DFT results

alpha-quartz silicon dioxide, Al_Si-Ga_Si complex, charge state -1, C1 symmetry; HSE06 at r2SCAN's lattice; average Al–O bond length over 3 bonds to the defect Al: 1.703 Å